{"compound": "La6GeP2Te3", "space_group": "No. 2", "system": "neutral lanthanum-site vacancy (next to 2 Ge, 1 P and 3 Te), 36-atom cell, from the pure elements", "method": "PBEsol", "E_f [eV]": 4.26}
{"compound": "Al6Cu2Ni3Co", "space_group": "No. 38", "system": "neutral copper-site vacancy (14-fold site), 24-atom cell, from the pure elements", "method": "BLYP", "remark": "doubtful: it includes the strain energy of another functional's geometry", "E_f [eV]": -0.38}
{"compound": "Ti3ZrC2", "space_group": "No. 164", "system": "neutral zirconium-on-titanium antisite defect, 36-atom cell, from the pure elements", "method": "r2SCAN+D3(BJ)-ATM", "E_f [eV]": 0.23}
{"compound": "Sc8Ta", "space_group": "I4/mmm", "system": "neutral H interstitial, 27-atom cell, Ta-rich", "method": "HSE06", "remark": "doubtful: it includes the strain energy of another functional's geometry", "E_f [eV]": -0.71}
{"compound": "InAgCa2", "space_group": "No. 225", "system": "neutral silver-on-indium antisite defect, 32-atom cell, from the pure elements", "method": "LDA", "remark": "doubtful: it includes the strain energy of another functional's geometry", "E_f [eV]": 0.65}
{"compound": "BiAg2SrF8", "space_group": "No. 2", "system": "neutral fluorine-site vacancy (next to 1 Ag, 1 Bi and 1 Sr), 36-atom cell, from the pure elements", "method": "PET-MAD-S 1.6 (machine-learned potential)", "remark": "doubtful", "E_f [eV]": 1.79}
{"compound": "TiMoTe4", "space_group": "No. 187", "system": "neutral interstitial lithium atom, 24-atom cell, from the pure elements", "method": "MACE-MPA-0 (machine-learned potential)", "remark": "doubtful: it includes the strain energy of another functional's geometry", "E_f [eV]": -0.82}
{"compound": "Fe3Co", "space_group": "I4/mmm", "system": "neutral O interstitial, 32-atom cell, Fe-rich", "method": "vdW-DF2", "remark": "doubtful: it includes the strain energy of another functional's geometry", "E_f [eV]": 1.25}
{"compound": "Ti2VSi6", "space_group": "C222", "system": "neutral V-on-Si antisite (next to 5 Si, 2 Ti and 3 V), 36-atom cell, from the pure elements", "method": "r2SCAN", "E_f [eV]": 1.34}
{"compound": "Sn3PdLa4", "space_group": "No. 25", "system": "neutral tin-on-lanthanum antisite defect (next to 2 La, 2 Pd and 5 Sn), 32-atom cell, from the pure elements", "method": "PBEsol", "E_f [eV]": 1.61}
{"compound": "Al2In2P3As", "space_group": "No. 35", "system": "neutral aluminum-on-indium antisite defect, 32-atom cell, from the pure elements", "method": "vdW-DF3-opt2", "E_f [eV]": -0.84}
{"compound": "SnNiNb", "space_group": "No. 216", "system": "neutral interstitial niobium, 24-atom cell, from the pure elements", "method": "PET-OMat-S (machine-learned potential)", "E_f [eV]": 2.00}
{"compound": "Al2BaSi2", "space_group": "No. 139", "system": "neutral silicon-site vacancy, 25-atom cell, from the pure elements", "method": "HSE06", "remark": "doubtful: it includes the strain energy of another functional's geometry", "E_f [eV]": 1.03}
{"compound": "RuLaBa2O6", "space_group": "No. 148", "system": "neutral barium-site vacancy, 30-atom cell, from the pure elements", "method": "r2SCAN", "remark": "not the ground state", "E_f [eV]": 7.94}
{"compound": "AuPd3P8", "space_group": "No. 148", "system": "neutral palladium-site vacancy, 24-atom cell, from the pure elements", "method": "r2SCAN", "E_f [eV]": 4.29}
{"compound": "Hf2TiTe6", "system": "neutral Hf vacancy in a sheet, 27-atom cell, from the pure elements", "method": "SOGGA", "remark": "doubtful: it includes the strain energy of another functional's geometry", "E_f [eV]": 4.63}
{"compound": "PbFCl-type YOCl", "system": "neutral interstitial lithium atom, 24-atom cell, from the pure elements", "method": "PBEsol", "E_f [eV]": 2.40}
{"compound": "MoWS4", "space_group": "No. 187", "system": "neutral sulfur-on-tungsten antisite defect, 24-atom cell, from the pure elements", "method": "LAK", "remark": "doubtful: it includes the strain energy of another functional's geometry", "E_f [eV]": 6.55}
{"compound": "TlCs4Cl5", "space_group": "No. 79", "system": "neutral interstitial thallium, 40-atom cell, from the pure elements", "method": "PBEsol", "E_f [eV]": 1.63}
{"compound": "TiNaKF6", "space_group": "No. 149", "system": "neutral interstitial potassium, 27-atom cell, from the pure elements", "method": "PBEsol", "E_f [eV]": -0.94}
{"compound": "In3NAsSb", "space_group": "Cm", "system": "neutral In vacancy (site 1 of 3), 36-atom cell, from the pure elements", "method": "HSE06", "remark": "doubtful: it includes the strain energy of another functional's geometry", "E_f [eV]": 1.62}
{"compound": "Ti3NbRu4", "space_group": "P4/mmm", "system": "neutral B interstitial, 32-atom cell, from the pure elements", "method": "PBEsol", "remark": "doubtful", "E_f [eV]": 0.70}
{"compound": "Cu3PSe4", "space_group": "P-43m", "system": "neutral Se-on-P antisite, 32-atom cell, from the pure elements", "method": "r2SCAN", "E_f [eV]": 0.83}
{"compound": "AlNiHf", "space_group": "No. 189", "system": "neutral nickel-site vacancy (6-fold site), 27-atom cell, from the pure elements", "method": "PET-OMat-S (machine-learned potential)", "E_f [eV]": 1.52}
{"compound": "CsNa2H2F", "space_group": "Immm", "system": "neutral Na vacancy, 30-atom cell, from the pure elements", "method": "PBEsol", "E_f [eV]": 2.79}
{"compound": "ZnCdMgO3", "space_group": "No. 186", "system": "neutral oxygen-site vacancy (next to 1 Mg and 3 Zn), 48-atom cell, from the pure elements", "method": "PBEsol", "remark": "doubtful: it includes the strain energy of another functional's geometry", "E_f [eV]": 4.31}
{"compound": "ZrGe2Si3N8", "space_group": "Cc", "system": "neutral Si-on-Ge antisite (site 2 of 2), 28-atom cell, from the pure elements", "method": "PET-OMAD-S+D3(BJ) (machine-learned potential)", "E_f [eV]": -2.51}
{"compound": "Ca2Pt4CuGe3", "space_group": "P-4m2", "system": "neutral Ge vacancy (5-fold site), 30-atom cell, from the pure elements", "method": "PBEsol", "E_f [eV]": 2.02}
{"compound": "La8Si5As", "space_group": "No. 82", "system": "neutral interstitial boron atom, 28-atom cell, from the pure elements", "method": "PBEsol", "E_f [eV]": 0.59}
{"compound": "ZnNb4Si", "space_group": "No. 124", "system": "neutral zinc-on-silicon antisite defect, 24-atom cell, from the pure elements", "method": "SOGGA", "remark": "doubtful: it includes the strain energy of another functional's geometry", "E_f [eV]": 2.10}
{"compound": "TiNb2Hf4C7", "space_group": "No. 44", "system": "neutral carbon-site vacancy (site 6 of 7), 28-atom cell, from the pure elements", "method": "r2SCAN", "E_f [eV]": 0.87}
{"compound": "In2Sc2La2O", "space_group": "No. 139", "system": "neutral indium-site vacancy, 35-atom cell, from the pure elements", "method": "LDA", "remark": "doubtful: it includes the strain energy of another functional's geometry", "E_f [eV]": 2.98}